Calculated properties

At the DFT-r2SCAN level, AlIr<sub>2</sub>W in P4/mmm shows a resistivity times mean free path, ρλ (mean over directions) of 13.78 10⁻¹⁶ Ω m², a resistivity times mean free path, ρλ (in the basal plane) of 13.46 10⁻¹⁶ Ω m², a resistivity times mean free path, ρλ (along c) of 14.45 10⁻¹⁶ Ω m², a Poisson's ratio (Hill average) of 0.250, a longitudinal speed of sound in a polycrystal of 5.559 km/s and a transverse speed of sound in a polycrystal of 3.211 km/s.

According to DFT-PBEsol, hcp cadmium (remark: doubtful: the k-mesh, or the interpolation on it, may be too coarse) has a resistivity times mean free path, ρλ (mean over directions) of 10.63 10⁻¹⁶ Ω m², a resistivity times mean free path, ρλ (in the basal plane) of 11.55 10⁻¹⁶ Ω m², a resistivity times mean free path, ρλ (along c) of 9.165 10⁻¹⁶ Ω m², a Poisson's ratio (Hill average) of 0.420, a longitudinal speed of sound in a polycrystal of 2.836 km/s and a transverse speed of sound in a polycrystal of 1.052 km/s. Experiment gives it a Poisson's ratio of 0.29 (hcp), a longitudinal speed of sound of 2800 m/s (typical value) and a transverse speed of sound of 1500 m/s, or 1.5 km/s (from measured elastic properties).

According to DFT-PBEsol, Ir<sub>3</sub>Ti in I4/mmm has a resistivity times mean free path, ρλ (mean over directions) of 8.729 10⁻¹⁶ Ω m², a resistivity times mean free path, ρλ (in the basal plane) of 8.865 10⁻¹⁶ Ω m², a resistivity times mean free path, ρλ (along c) of 8.468 10⁻¹⁶ Ω m², a Poisson's ratio (Hill average) of 0.254, a longitudinal speed of sound in a polycrystal of 5.589 km/s and a transverse speed of sound in a polycrystal of 3.207 km/s.

According to DFT-PBEsol, W<sub>2</sub>TaTi in P4mm has a resistivity times mean free path, ρλ (mean over directions) of 5.685 10⁻¹⁶ Ω m², a resistivity times mean free path, ρλ (in the basal plane) of 5.153 10⁻¹⁶ Ω m², a resistivity times mean free path, ρλ (along c) of 7.163 10⁻¹⁶ Ω m², a Poisson's ratio (Hill average) of 0.347, a longitudinal speed of sound in a polycrystal of 4.566 km/s and a transverse speed of sound in a polycrystal of 2.208 km/s.

According to DFT-PBEsol, HfWSi in P3m1 has a resistivity times mean free path, ρλ (mean over directions) of 18.47 10⁻¹⁶ Ω m², a resistivity times mean free path, ρλ (in the basal plane) of 15.05 10⁻¹⁶ Ω m², a resistivity times mean free path, ρλ (along c) of 33.86 10⁻¹⁶ Ω m², a Poisson's ratio (Hill average) of 0.396, a longitudinal speed of sound in a polycrystal of 4.154 km/s and a transverse speed of sound in a polycrystal of 1.722 km/s.

According to DFT-r2SCAN, AuLi<sub>3</sub> in Fm-3m (uniaxial [001] strain of +3%) (remark: doubtful: the differences between the cells may be largely numerical noise or rounding) has a resistivity times mean free path, ρλ (mean over directions) of 12.32 10⁻¹⁶ Ω m², a resistivity times mean free path, ρλ (in the basal plane) of 12.27 10⁻¹⁶ Ω m² and a resistivity times mean free path, ρλ (along c) of 12.42 10⁻¹⁶ Ω m².

According to DFT-PBEsol, NbCo2Al in P4/mmm has a resistivity times mean free path, ρλ (mean over directions) of 8.151 10⁻¹⁶ Ω m², a resistivity times mean free path, ρλ (in the basal plane) of 8.040 10⁻¹⁶ Ω m², a resistivity times mean free path, ρλ (along c) of 8.383 10⁻¹⁶ Ω m², a Poisson's ratio (Hill average) of 0.295, a longitudinal speed of sound in a polycrystal of 6.577 km/s and a transverse speed of sound in a polycrystal of 3.545 km/s.

According to DFT-r2SCAN, MoTiN in R3m has a resistivity times mean free path, ρλ (mean over directions) of 11.13 10⁻¹⁶ Ω m², a resistivity times mean free path, ρλ (in the basal plane) of 11.35 10⁻¹⁶ Ω m², a resistivity times mean free path, ρλ (along c) of 10.71 10⁻¹⁶ Ω m² and a Poisson's ratio (Hill average) of 0.384.

At the DFT-PBEsol level, TiTaRe2 in P4mm shows a resistivity times mean free path, ρλ (mean over directions) of 9.925 10⁻¹⁶ Ω m², a resistivity times mean free path, ρλ (in the basal plane) of 9.508 10⁻¹⁶ Ω m², a resistivity times mean free path, ρλ (along c) of 10.88 10⁻¹⁶ Ω m², a Poisson's ratio (Hill average) of 0.311, a longitudinal speed of sound in a polycrystal of 5.033 km/s and a transverse speed of sound in a polycrystal of 2.635 km/s.

At the DFT-PBEsol level, Al<sub>2</sub>RhTi in P3m1 shows a resistivity times mean free path, ρλ (mean over directions) of 9.925 10⁻¹⁶ Ω m², a resistivity times mean free path, ρλ (in the basal plane) of 8.931 10⁻¹⁶ Ω m², a resistivity times mean free path, ρλ (along c) of 12.77 10⁻¹⁶ Ω m², a Poisson's ratio (Hill average) of 0.293, a longitudinal speed of sound in a polycrystal of 6.035 km/s and a transverse speed of sound in a polycrystal of 3.263 km/s.

At the DFT-PBEsol level, ZrMoSi2 in R-3m shows a resistivity times mean free path, ρλ (mean over directions) of 14.43 10⁻¹⁶ Ω m², a resistivity times mean free path, ρλ (in the basal plane) of 11.13 10⁻¹⁶ Ω m², a resistivity times mean free path, ρλ (along c) of 35.30 10⁻¹⁶ Ω m², a Poisson's ratio (Hill average) of 0.369, a longitudinal speed of sound in a polycrystal of 5.910 km/s and a transverse speed of sound in a polycrystal of 2.697 km/s.

At the DFT-r2SCAN level, Sn<sub>2</sub>NiCo in P4/mmm shows a resistivity times mean free path, ρλ (mean over directions) of 11.08 10⁻¹⁶ Ω m², a resistivity times mean free path, ρλ (in the basal plane) of 10.14 10⁻¹⁶ Ω m², a resistivity times mean free path, ρλ (along c) of 13.61 10⁻¹⁶ Ω m², a Poisson's ratio (Hill average) of 0.445, a longitudinal speed of sound in a polycrystal of 4.031 km/s and a transverse speed of sound in a polycrystal of 1.272 km/s.